Computed values

Compound  Symmetry  Case  Theory  Remark  Result
CaAg6F12  #1  -  r2SCAN meta-GGA  -  ⟨ω_ph⟩ 194 cm-1; Debye temperature θ_D from the average phonon frequency 373 K; width of the largest phonon bandgap 27 cm-1; zero-point vibrational energy (ZPVE) 36.2 meV/atom; c_v at 298 K 0.470 J/g·K
cubic Rb2KHoF6  -  hole transport  HSE06 hybrid DFT  The holes are so heavy that they may hop rather than move in bands, which the calculation assumes  thermopower S with 1e+18 carriers/cm³ at room temperature 903 μV K⁻¹; thermopower S with 1e+19 carriers/cm³ at room temperature 705 μV K⁻¹; thermopower S with 1e+20 carriers/cm³ at room temperature 506 μV K⁻¹; thermopower S with 1e+21 carriers/cm³ at room temperature 308 μV K⁻¹
CaBi2SnO6  R3  -  r2SCAN meta-GGA  signs depend on the cell's orientation  linear electrooptic coefficient r51 (electronic only) -1.12 pm/V; linear electrooptic coefficient r13 (electronic only) -1.06 pm/V; linear electrooptic coefficient r33 (electronic only) -0.75 pm/V; linear electrooptic coefficient r22 (electronic only) -0.49 pm/V; linear electrooptic coefficient r41 (electronic only) 0.00 pm/V; linear electrooptic coefficient r11 (electronic only) -0.25 pm/V
Ca2YSbO6  #7  T/K = 300  r2SCAN meta-GGA  -  lattice component of thermal conductivity (κ_l) 1.5 W/m-K; lattice thermal conductivity κ_pure of isotopically pure material 1.5 W/m-K; κ_L at 100 nm grain size 1.4 W/m-K; lattice heat diffusivity 0.60 mm²/s; ρc_v 2.50 MJ/(m³ K); heat-capacity-weighted anharmonic phonon linewidth as a percentage of frequency 6.2
TmCuW2O8  #13  -  r2SCAN meta-GGA  -  rms displacement of Tm along the a axis at 298 K 0.093 angstrom; √⟨u_b²⟩ of Tm at 298 K 0.090 angstrom; root-mean-square displacement of thulium along the c axis at 298 K 0.080 angstrom; rms displacement of Cu along the a axis at 298 K 0.092 angstrom; √⟨u_b²⟩ of Cu at 298 K 0.154 angstrom; root-mean-square displacement of copper along the c axis at 298 K 0.104 angstrom
brenkite (Ca2(CO3)F2)  -  hole transport  r2SCAN+SOC  The holes are so heavy that they may hop rather than move in bands, which the calculation assumes  thermopower S with 1e+18 carriers/cm³ at 900 K 866 μV K⁻¹; thermopower S with 1e+19 carriers/cm³ at 900 K 668 μV K⁻¹; thermopower S with 1e+20 carriers/cm³ at 900 K 469 μV K⁻¹; thermopower S with 1e+21 carriers/cm³ at 900 K 267 μV K⁻¹
SrBiO2(NO3)  #8  hole transport  HSE06+SOC  -  thermopower S with 1e+18 carriers/cm³ at 600 K 684 μV K⁻¹; thermopower S with 1e+19 carriers/cm³ at 600 K 486 μV K⁻¹; thermopower S with 1e+20 carriers/cm³ at 600 K 290 μV K⁻¹; thermopower S with 1e+21 carriers/cm³ at 600 K 115 μV K⁻¹
La2MoO6  #121  free carriers (electrons)  r2SCAN+SOC  -  highest power factor normalised by the relaxation time at room temperature 20 ×10¹⁰ W/(m K² s); highest power factor normalised by the relaxation time at 600 K 23 ×10¹⁰ W/(m K² s); highest power factor normalised by the relaxation time at 900 K 22 ×10¹⁰ W/(m K² s)
SrMgIn3  I-4m2  -  r2SCAN meta-GGA  without LO-TO splitting  highest phonon wavenumber at q = 0 (without LO–TO splitting) 203 cm-1
Rb2AgVS4  #70  T/K = 300  r2SCAN+rVV10  -  lattice thermal conductivity along the a axis 0.56 W/m-K; κ_ph ∥ b 0.41 W/m-K; lattice thermal conductivity along the c axis 0.39 W/m-K
Ba2CaCu3F14  #15  -  r2SCAN meta-GGA  without LO-TO splitting  highest phonon wavenumber at q = 0 (without LO–TO splitting) 549 cm-1
YB4  #127  T/K = 600  r2SCAN meta-GGA  metallic, and in good metals electrons carry most of the heat; by r2SCAN, their part is 39 W/(m K) at 300 K; the lattice part leaves out scattering by electrons, so may be too high  lattice thermal conductivity along the a axis 17 W/m-K; κ_ph ∥ b 17 W/m-K; lattice thermal conductivity along the c axis 18 W/m-K
Ba2OTe  P4/nmm  holes  HSE06+SOC  -  thermopower S with 1e+18 carriers/cm³ at 900 K 706 μV K⁻¹; thermopower S with 1e+19 carriers/cm³ at 900 K 508 μV K⁻¹; thermopower S with 1e+20 carriers/cm³ at 900 K 312 μV K⁻¹; thermopower S with 1e+21 carriers/cm³ at 900 K 135 μV K⁻¹
Ge3As2Te6  #160  -  r2SCAN+SOC  The undoped crystal's own electrons and holes change the coefficient by 10 μV/K or more up to 10²⁰ per cm³ at 300 K, up to 10²⁰ at 600 K and up to 10²⁰ at 900 K, and the second set's often at heavier doping and lower temperature too. Those values hang on the overlap, and on giving electrons and holes the same relaxation time. r2SCAN can close a real gap. HSE06 gives these bands no gap  undoped conductivity σ along lattice vector a divided by scattering time τ at room temperature 26 ×10¹⁸ per Ω m s; undoped conductivity σ along lattice vector a divided by scattering time τ at 600 K 31 ×10¹⁸ per Ω m s; undoped conductivity σ along lattice vector a divided by scattering time τ at 900 K 37 ×10¹⁸ per Ω m s
SrMn(SeO4)2  R-3  at 300 K  r2SCAN+U  -  force from third-order IFCs as % of that from second-order IFCs at classical thermal displacements 15; % of heat-carrying phonon scattering from 4ph processes 25; percentage of lattice thermal conductivity from wave-like tunnelling 40
In3SnO6  #148  T/K = 600  r2SCAN meta-GGA  metallic, and in good metals electrons carry most of the heat; by r2SCAN, their part is 44 W/(m K) at 300 K; the lattice part leaves out scattering by electrons, so may be too high  lattice thermal conductivity along the a axis 2.5 W/m-K; κ_ph ∥ b 2.5 W/m-K; lattice thermal conductivity along the c axis 2.0 W/m-K